Computed values

r2SCAN meta-GGA run on Ga4PtRu2 (I4/mmm, #139) finished: small-sphere absorption in water over the 400–700 nm range = 17 μm²/μm³, small-sphere absorption in water over the 700–1350 nm range = 5.9 μm²/μm³
r²SCAN+U run on MnCr2VO8 (Cmmm) finished: wavelength of the dip in reflectivity = 550 nm, reflectance at the dip minimum = 22 %